Calculated properties

With optB88-vdW, we obtain for the (100) surface of Sr2Pt2Al3 (C2/m) (14.6 Å film) (remark: doubtful: it includes the strain energy of another functional's geometry) an E_surf of 1.11 J/m².
With DFT-r2SCAN, we obtain for the (001) surface plane of Bi₂In₃La (C2/c) (4.6-Å-thick slab) an E_surf of 0.43 J/m².
With HSE12s, we obtain for the (100) surface plane of Cr₂Zr₃N₅ (C2/m) (17.5-Å-thick slab) (remark: doubtful: it includes the strain energy of another functional's geometry) an E_surf of 1.85 J/m².
Calculations on the (101) surface plane of SnV₈ (I4/mmm) (5.8-Å-thick slab) with PET-OMat-S (machine-learned potential) yield an E_surf of 2.21 J/m².
Calculations on the (010) surface plane of TlF (thallium(I) fluoride) (Pmmn) (8.9-Å-thick slab) with SevenNet-0 (machine-learned potential) yield an E_surf of 0.16 J/m².
Calculations on the (001) surface plane of Cu₄Ni₄Pd (I4/mmm) (3.5-Å-thick slab) with EAM (force field) yield an E_surf of 1.69 J/m².
Calculations on the (112̄0) surface plane of Mn₂YSi (R3m) (11.5-Å-thick slab) with vdW-DF2 (remark: doubtful: it includes the strain energy of another functional's geometry) yield an E_surf of 1.55 J/m².
With DFT-r2SCAN, we obtain for the (112̄0) surface plane of Zn₂HgS₃ (R3m) (5.8-Å-thick slab) an E_surf of 0.38 J/m².
With HISS, we obtain for the (11-20) surface of Hf4InGaN2 (P-6m2) (6.4 Å film) (remark: doubtful: it includes the strain energy of another functional's geometry) an E_surf of 1.93 J/m².
Calculations on the (010) surface of TaNbMoP3 (Cm) (4.9 Å film) with AM05 (remark: doubtful: it includes the strain energy of another functional's geometry) yield an E_surf of 2.48 J/m².
Calculations on the (010) surface plane of SnPbSTe (Cm) (6.4-Å-thick slab) with HISS (remark: doubtful: it includes the strain energy of another functional's geometry) yield an E_surf of 0.35 J/m².
With DFT-r2SCAN, we obtain for the (100) surface plane of ZnYSbO (P4/nmm) (4.0-Å-thick slab) an E_surf of 0.68 J/m².
With DFT-r2SCAN, we obtain for the (100) surface plane of Fe₇Si (I4/mmm) (9.8-Å-thick slab) (remark: doubtful: it includes the strain energy of another functional's geometry) an E_surf of 2.32 J/m².
Calculations on the (001) surface plane of RhU₂C₂ (I4/mmm) (12.3-Å-thick slab) with DFT-PBEsol yield an E_surf of 2.27 J/m².
Calculations on the (100) surface of Li2EuGeS4 (I-42m) (13.0 Å film) with PET-OMat-S (machine-learned potential) yield an E_surf of 0.36 J/m².
With r2SCAN+SOC, we obtain for the (001) surface of NbSn (Cmcm) (11.1 Å film) (remark: doubtful: it includes the strain energy of another functional's geometry) an E_surf of 1.96 J/m².
Calculations on the (112̄0) surface plane of NiRu₃ (P6̄m2) (5.3-Å-thick slab) with DFT-r2SCAN (remark: doubtful) yield an E_surf of 3.15 J/m².
Calculations on the (110) surface plane of AlMoNbTi (P4mm) (6.9-Å-thick slab) with DFT-HSE06 (remark: doubtful: it includes the strain energy of another functional's geometry) yield an E_surf of 2.44 J/m².
Calculations on the (100) surface plane of Ir₃MoTi₄ (I4/mmm) (8.8-Å-thick slab) with DFT (LDA) (remark: doubtful: it includes the strain energy of another functional's geometry) yield an E_surf of 2.86 J/m².
With PET-OMat-S (machine-learned potential), we obtain for the (110) surface plane of Zn₂PdCo (P4/mmm) (4.1-Å-thick slab) an E_surf of 1.20 J/m².
With DFT-r2SCAN, we obtain for the (100) surface plane of KHI₂ (I4/mcm) (3.9-Å-thick slab) an E_surf of 0.13 J/m².
With r2SCAN+rVV10, we obtain for the (112̄0) surface plane of Al₄PAs₃ (P3m1) (6.0-Å-thick slab) an E_surf of 0.98 J/m².
With GAM, we obtain for the (010) surface plane of Pb₂Cs₂STe₂ (C2/m) (7.9-Å-thick slab) (remark: doubtful: it includes the strain energy of another functional's geometry) an E_surf of 0.20 J/m².
Calculations on the (001) surface plane of monoclinic aluminum niobate (18.5-Å-thick slab) with PET-OMat-S (machine-learned potential) yield an E_surf of 0.68 J/m².